Computed values

According to HSEsol, orthorhombic PdNi₂W₃Ti₆ (space group Immm, orthorhombic) has a mean density of states in a window of roughly ±0.4 eV centred on E_F of 0.381 states/eV per atom. At the GGA-PBEsol level, tetragonal Au₃RhTa₄ (space group I4/mmm, tetragonal) shows a mean density of states in a window of roughly ±0.4 eV centred on E_F of 0.662 states/eV per atom, a polycrystalline shear modulus in the Voigt-Reuss-Hill approximation of 96.04 GPa, a Hill Young's modulus E_H of 252.9 GPa, an ω_max(Γ) of the simulation cell of 198.2 1/cm, a ΔE_mix vs. P4/mmm TaRh and P4/mmm TaAu of -5.634 meV per atom and an isotropic Poisson ratio (VRH) of 0.317. At the HSE12s level, tetragonal Ir₂Nb (space group I4₁/amd, tetragonal) shows a mean density of states in a window of roughly ±0.4 eV centred on E_F of 0.974 states/eV per atom. At the r²SCAN level, orthorhombic Au₂Nb₃Ta₅ (space group Amm2, orthorhombic) shows a mean density of states in a window of roughly ±0.4 eV centred on E_F of 0.923 states/eV per atom, an ω_max(Γ) of the simulation cell of 210.5 1/cm and a ΔE_mix vs. Fmmm Ta₄Au and Fmmm Nb₄Au of -3.872 meV per atom. According to GGA-PBEsol, hexagonal Al₃Mn₂Hf₂ (space group P6/mmm, hexagonal) (remark: not the ground state) has a mean density of states in a window of roughly ±0.4 eV centred on E_F of 0.801 states/eV per atom, a spin polarization near the Fermi level of 10.13 %, a polycrystalline shear modulus in the Voigt-Reuss-Hill approximation of 70.99 GPa, a Hill Young's modulus E_H of 174.7 GPa, a single-crystal elastic constant C11 of 180.2 GPa and a single-crystal elastic constant C12 of 73.20 GPa. At the SOGGA level, Y6Ge3Se2S (space group C2/m) shows a mean density of states in a window of roughly ±0.4 eV centred on E_F of 0.298 states/eV per atom and a ΔE_mix vs. R3̄m Y₂GeSe and R3̄m Y₂GeS of 4.092 meV per atom. At the DFT-LDA level, orthorhombic Sn₂S₃Te (space group Pmn2₁, orthorhombic) shows a mean density of states in a window of roughly ±0.4 eV centred on E_F of 0.228 states/eV per atom. According to WC, MgMoSe4 (space group P2/c) has a mean density of states in a window of roughly ±0.4 eV centred on E_F of 0.500 states/eV per atom. According to r²SCAN, orthorhombic Zn₂Mg₃Cu (space group Amm2, orthorhombic) has a mean density of states in a window of roughly ±0.4 eV centred on E_F of 0.299 states/eV per atom and an ω_max(Γ) of the simulation cell of 316.6 1/cm. At the r²SCAN+D3(BJ) level, trigonal Sn₂Ta₂S₇Se (space group P3m1, trigonal) (+0.75% uniaxial strain parallel to [112̄0]) shows a mean density of states in a window of roughly ±0.4 eV centred on E_F of 0.306 states/eV per atom, a ΔE vs. the undeformed cell of 0.529 meV per atom and a uniaxial normal stress (compression negative) of 1.016 GPa. At the BEEF-vdW level, rhombohedral Sn₂SiGe₂ (space group R3m, rhombohedral) shows a mean density of states in a window of roughly ±0.4 eV centred on E_F of 0.081 states/eV per atom and a ΔE_mix vs. R3m Sn₂Si₃ and R3m Sn₂Ge₃ of 9.151 meV per atom. At the rVV10 level, Ta3S2 (space group I4/mmm) shows a mean density of states in a window of roughly ±0.4 eV centred on E_F of 0.561 states/eV per atom. According to HSEsol, orthorhombic Ga₂InZn₃Pd₃Rh₃ (space group Cmm2, orthorhombic) (at 2 GPa) has a mean density of states in a window of roughly ±0.4 eV centred on E_F of 0.243 states/eV per atom. At the PBEsol+SOC level, tetragonal CoMnBaP₂ (space group I4̄m2, tetragonal) shows a mean density of states in a window of roughly ±0.4 eV centred on E_F of 0.633 states/eV per atom. According to GGA-PBEsol, Al5InAs6 (space group P-31m) (-3% uniaxial strain along [1-100], other dimensions held) has a mean density of states in a window of roughly ±0.4 eV centred on E_F of 0.292 states/eV per atom, a ΔE vs. the undeformed cell of 6.476 meV per atom and a uniaxial normal stress (compression negative) of -3.779 GPa. At the GGA-PBEsol level, monoclinic V₁₀ZrHf (space group C2/m, monoclinic) (under biaxial strain of -1.6% in the (001) plane) shows a mean density of states in a window of roughly ±0.4 eV centred on E_F of 1.598 states/eV per atom, a ΔE vs. the undeformed cell of 2.986 meV per atom and an average in-plane stress (tensile positive) of -2.304 GPa. At the r²SCAN level, rhombohedral Ge₃Bi₂S₆ (space group R3m, rhombohedral) shows a mean density of states in a window of roughly ±0.4 eV centred on E_F of 0.173 states/eV per atom. According to r²SCAN+D3(BJ)+SOC, trigonal Mo₃NbS₂Se₆ (space group P3m1, trigonal) has a mean density of states in a window of roughly ±0.4 eV centred on E_F of 0.207 states/eV per atom. According to HSE, triclinic Pt₁₀SiGe (space group P1̄, triclinic) (remark: doubtful: the cells may differ in a second way, such as a distortion that only some of them made, so their differences needn't come from the stated change) has a mean density of states in a window of roughly ±0.4 eV centred on E_F of 0.573 states/eV per atom. At the r²SCAN level, orthorhombic Ag₂CuSbTe₄ (space group Cmmm, orthorhombic) shows a mean density of states in a window of roughly ±0.4 eV centred on E_F of 0.469 states/eV per atom and an ω_max(Γ) of the simulation cell of 138.3 1/cm. At the HSE level, hexagonal GaFe₃Si₂ (space group P6/mmm, hexagonal) (under biaxial strain of -1.6% in the (0001) plane) shows a mean density of states in a window of roughly ±0.4 eV centred on E_F of 0.257 states/eV per atom, an ω_max(Γ) of the simulation cell of 441.3 1/cm, a maximum spin magnetic moment on a single atom of 2.558 μB, a ΔE vs. the undeformed cell of 7.820 meV per atom and an average in-plane stress (tensile positive) of -5.840 GPa. According to r²SCAN+D3(BJ), monoclinic SnNbS₄ (space group C2/m, monoclinic) has a mean density of states in a window of roughly ±0.4 eV centred on E_F of 0.352 states/eV per atom. At the r²SCAN level, trigonal Zr₅NbC₆ (space group P3̄m1, trigonal) shows a mean density of states in a window of roughly ±0.4 eV centred on E_F of 0.205 states/eV per atom. At the HSE level, rhombohedral WNbTa₂O₆ (space group R3, rhombohedral) shows a mean density of states in a window of roughly ±0.4 eV centred on E_F of 0.433 states/eV per atom. At the GGA-PBEsol level, orthorhombic InMnTi₂ (space group Cmmm, orthorhombic) (remark: doubtful: it relaxed to a cell whose proportions differ from the given one's by over 8%) shows a mean density of states in a window of roughly ±0.4 eV centred on E_F of 0.604 states/eV per atom. At the SCAN+rVV10 level, orthorhombic Cu₂Ca₂AsSb (space group Amm2, orthorhombic) shows a mean density of states in a window of roughly ±0.4 eV centred on E_F of 0.234 states/eV per atom. At the WC level, monoclinic ZnAu₂ (space group C2/m, monoclinic) shows a mean density of states in a window of roughly ±0.4 eV centred on E_F of 0.271 states/eV per atom. At the r²SCAN level, monoclinic Ni₆VTiSc₄ (space group C2/m, monoclinic) (at 10 GPa) shows a mean density of states in a window of roughly ±0.4 eV centred on E_F of 0.730 states/eV per atom. At the HSE level, rock-salt indium phosphide (remark: doubtful) shows a mean density of states in a window of roughly ±0.4 eV centred on E_F of 0.426 states/eV per atom. At the GGA-PBEsol level, tetragonal AgK₂F₅ (space group P4/mmm, tetragonal) shows a mean density of states in a window of roughly ±0.4 eV centred on E_F of 0.430 states/eV per atom, a single-crystal elastic constant C11 of 34.00 GPa, a single-crystal elastic constant C12 of 6.27 GPa, a single-crystal elastic constant C13 of 11.48 GPa, a single-crystal elastic constant C33 of 63.31 GPa and a single-crystal elastic constant C44 of -2.51 GPa. At the MS-PBEl level, orthorhombic PdNi₃La₂As₄ (space group C222, orthorhombic) shows a mean density of states in a window of roughly ±0.4 eV centred on E_F of 0.477 states/eV per atom. At the r²SCAN level, antiperovskite InLa₃N shows a mean density of states in a window of roughly ±0.4 eV centred on E_F of 0.492 states/eV per atom and an ω_max(Γ) of the simulation cell of 331.5 1/cm.